DFT results

| formula | case | functional | remark | result |
|---|---|---|---|---|
| amorphous Ga2O3 | Ga atom (bonded to 4 O; 3.22 Å from the defect) at an O vacancy holding two H (charge 0; as two H on metals; the missing O was bonded to 3 Ga; nearest metals Ga at 1.7 Å, Ga at 2.1 Å, Ga at 2.9 Å, Ga at 3.2 Å and Ga at 3.5 Å) | LAK on r²SCAN geometries | such values missed their lab check; a learned potential made the glass | quadrupole coupling C_Q of ⁷¹Ga -22.6 MHz |
| amorphous Ga-Zn oxide (Ga:Zn = 5:1) | Ga atom (bonded to 4 O; 3.67 Å from the defect) at an O vacancy (charge 0; the missing O was bonded to 3 Ga; nearest metals Ga at 1.6 Å, Ga at 1.7 Å, Ga at 2.3 Å, Ga at 3.2 Å and Ga at 3.3 Å) | HSE06 on r²SCAN geometries | such values missed their lab check; a learned potential made the glass; includes a lasting rearrangement of the glass | quadrupole coupling C_Q of ⁷¹Ga -27.7 MHz |
| amorphous In-Ga-O with In:Ga = 1:5 | Ga atom (bonded to 4 O; 3.91 Å from the defect) (the higher in coupling of 2 such) at an O vacancy (charge +2; the missing O was bonded to 3 Ga; nearest metals Ga at 1.9 Å, Ga at 1.9 Å, Ga at 2.0 Å, Ga at 3.5 Å and Ga at 3.6 Å) | LAK on r²SCAN geometries | such values missed their lab check; a learned potential made the glass; the sign means little, as η is near 1 | quadrupole coupling C_Q of ⁷¹Ga -13.7 MHz |
| amorphous Ga-Zn oxide (Ga:Zn = 2:1) | Ga atom (bonded to 4 O; 3.81 Å from the defect) at an O vacancy holding one H (charge -1; as H on metal; the missing O was bonded to 3 Ga; nearest metals Ga at 1.6 Å, Ga at 1.7 Å, Ga at 2.2 Å, Zn at 3.3 Å and Ga at 3.5 Å) | HSE06 on r²SCAN geometries | such values missed their lab check; a learned potential made the glass; metals trap two of the electrons | quadrupole coupling C_Q of ⁷¹Ga -6.5 MHz |
| amorphous phase of In-Ga-Zn-O with 2:3:1 cation stoichiometry | Ga atom (with a share of the trapped electrons; neighbours O at 1.88, 1.90 and 2.01 Å; nearest metal Ga at 2.64 Å; 1.57 Å from the defect) at an O vacancy (charge 0; the missing O was bonded to 1 In and 2 Ga; nearest metals Ga at 1.6 Å, Ga at 1.6 Å, In at 2.3 Å, Ga at 3.5 Å and Ga at 3.8 Å) | DFT (r2SCAN) | such values missed their lab check; a learned potential made the glass; the sign means little, as η is near 1 | quadrupole coupling C_Q of ⁷¹Ga 20.6 MHz; field-gradient asymmetry η 0.99 |
| amorphous In-Ga-O with In:Ga = 1:2 | Ga atom (with a share of the trapped electrons; neighbours O at 1.87, 1.92 and 1.95 Å; nearest metal Ga at 2.49 Å; 3.81 Å from the defect) at interstitial H (charge -1; as a hydroxyl; nearest metals Ga at 2.4 Å, In at 2.6 Å, Ga at 2.7 Å, Ga at 2.8 Å and Ga at 3.1 Å) | DFT (r2SCAN) | such values missed their lab check; a learned potential made the glass; metals trap two of the electrons, and in HSE06 such forms are almost never as stable as charge +1; includes a lasting rearrangement of the glass | quadrupole coupling C_Q of ⁷¹Ga -30.9 MHz; field-gradient asymmetry η 0.42 |
| amorphous Ga-Zn-O with Ga:Zn = 1:2 | Ga atom (bonded to 4 O; 2.56 Å from the defect) at interstitial H (charge -1; as a hydroxyl; nearest metals Zn at 2.4 Å, Ga at 2.6 Å, Zn at 2.6 Å, Ga at 2.6 Å and Zn at 3.0 Å) | DFT (r2SCAN) | such values missed their lab check; a learned potential made the glass; metals trap two of the electrons, and in HSE06 such forms are almost never as stable as charge +1 | quadrupole coupling C_Q of ⁷¹Ga 17.2 MHz; field-gradient asymmetry η 0.50 |
| amorphous In-Ga-Zn oxide (In:Ga:Zn = 1:2:1) | Ga atom (with a share of the trapped electrons; neighbours O at 1.89, 1.93 and 1.96 Å; nearest metal Ga at 2.44 Å; 1.55 Å from the defect) at an O vacancy (charge 0; the missing O was bonded to 2 Ga and 1 Zn; nearest metals Ga at 1.6 Å, Ga at 1.9 Å, Zn at 2.6 Å, Ga at 3.0 Å and Ga at 3.1 Å) | DFT (r2SCAN) | such values missed their lab check; a learned potential made the glass; the sign means little, as η is near 1 | quadrupole coupling C_Q of ⁷¹Ga -20.6 MHz; field-gradient asymmetry η 0.90 |
| amorphous phase of In-Ga-Zn-O with 1:4:1 cation stoichiometry | Ga atom (bonded to 5 O at 1.86 to 2.15 Å), defect-free, melt-quenched sample 4 | HSE06 on r²SCAN geometries | such values missed their lab check; a learned potential made the glass | quadrupole coupling C_Q of ⁷¹Ga 20.9 MHz |
| amorphous Ga-Zn-O with Ga:Zn = 1:1 | Ga atom (bonded to 4 O at 1.81 to 1.95 Å) (the higher in coupling of 2 such), defect-free, melt-quenched sample 5 | DFT (r2SCAN) | such values missed their lab check; a learned potential made the glass | quadrupole coupling C_Q of ⁷¹Ga 25.8 MHz; field-gradient asymmetry η 0.24 |
| amorphous In-Ga oxide (In:Ga = 2:1) | Ga atom (bonded to 5 O; 2.93 Å from the defect) at interstitial H (charge -1; as H on metal; nearest metals In at 1.8 Å, Ga at 2.5 Å, Ga at 2.8 Å, Ga at 2.9 Å and Ga at 3.0 Å) | LAK on r²SCAN geometries | such values missed their lab check; a learned potential made the glass; usually not the lowest form at this charge; includes a lasting rearrangement of the glass | quadrupole coupling C_Q of ⁷¹Ga 24.2 MHz |